Simulation summary

Q: What does N12 give for MnPt4Fe2Co3 (P2/m)?
A: The magnetization M is 1.5 μ_B/atom.

Task: estimate the HISS result for hexagonal HfMo2N3 (hafnium molybdenum nitride) (P6_322).
Answer: density of states within about 0.4 eV of the Fermi energy 0.316 states/eV per atom

Q: What does r2SCAN meta-GGA give for a neutral Zn vacancy (site 2 of 4) in trigonal SrCa3Zn8 intermetallic (P3m1) (36-site supercell)?
A: The mean outward relaxation of the nearest neighbours around the defect is 0.049 Å and the maximum atomic displacement in the host lattice is 0.146 Å.

Q: What does rev-vdW-DF2 give for orthorhombic V3SiC (Pnma)?
A: The calculated band gap E_g is 0.0 eV.